DD-PBE0 on HSE06 geometries run on hexagonal La2O3 in P-3m1, V_O-Ge_La, charge 0, spin 1/2, on the O site with 4 La at a mean 2.39 Å, about Cs symmetry, nucleus: La with 7 O at 2.40 to 2.74 Å, 5.59 Å from the atom with the most spin (remark: this charge is never the stable one; the isotropic part lacks core polarization) finished: isotropic HFCC for lanthanum-139 = 10.1 MHz, b(¹³⁹La) (A∥ = a_iso + 2b) = 1.11 MHz